1. LaPtI [P-3m1], (0001) biaxial strain, ε∥ = +2.25%, ε⊥ = 0: rev-vdW-DF2 (remark: without LO-TO splitting) highest phonon wavenumber at q = 0 (without LO–TO splitting) 162 cm^-1
2. SnSiC [P-3m1], +3% uniaxial strain along [1-100], other dimensions held: PBEsol (remark: without LO-TO splitting) highest phonon wavenumber at q = 0 (without LO–TO splitting) 824 cm^-1
3. ZnIn4N4S [R3m], +1% biaxial strain in the (0001) plane: PET-OMAD-S (machine-learned potential) (remark: without LO-TO splitting) highest phonon wavenumber at q = 0 (without LO–TO splitting) 573 cm^-1
4. Co4Pd5 [I4/mmm]: EAM (force field) (remark: without LO-TO splitting) highest phonon wavenumber at q = 0 (without LO–TO splitting) 224 cm^-1
5. Mg2Zn5S5Te2 [R3m]: PET-OMat-S (machine-learned potential) (remark: without LO-TO splitting) highest phonon wavenumber at q = 0 (without LO–TO splitting) 375 cm^-1
6. In3Al2P4Sb [Imm2]: PBEsol (remark: without LO-TO splitting) highest phonon wavenumber at q = 0 (without LO–TO splitting) 401 cm^-1
7. BaPdBiO6 [P312]: PBEsol (remark: without LO-TO splitting) highest phonon wavenumber at q = 0 (without LO–TO splitting) 592 cm^-1
8. B2PSb [P-4m2], +1.12% shear strain between [110] and [001]: PBEsol (remark: without LO-TO splitting) highest phonon wavenumber at q = 0 (without LO–TO splitting) 705 cm^-1